First-principles data

| Formula | Case | Functional | Remark | Result |
|---|---|---|---|---|
| mono-Cl-terminated Si(100)-(2×1) (one Cl bonded to each dimer atom) | etch step Cl2(g) → Cl (held as an anion, near the surface but with no covalent bond to it) + Cl (on a further Si and a further Si), with the surface's Si-Si parted (the first reaction of Cl2 near the Si-Si back bond of (*Si)SiCl3; once the site has reacted with 2 Cl2), 1.18 nm² cell | r²SCAN+rVV10 | not checked against measurements; includes the strain of a crowded layer | binding energy of the reactant on the surface before reaction (negative if bound) -0.19 eV; ΔE from the separated reactants to the product 0.37 eV |
| α-cristobalite SiO2(101) with 4.9 single silanols per nm² | reaction O-GaMe2* + O3 → O-GaMe(CH2-OOOH)* (oxidant's insertion; following O-H* + GaMe3 → O-GaMe2* + CH4; the grafted Ga is bonded to one O and one OH of the surface), 1.63 nm² cell | r²SCAN+rVV10 | not checked against measurements; an electron probably moves on adsorption; the surface has already gained unpaired spins | pre-reaction adsorption energy, negative when bound -0.59 eV |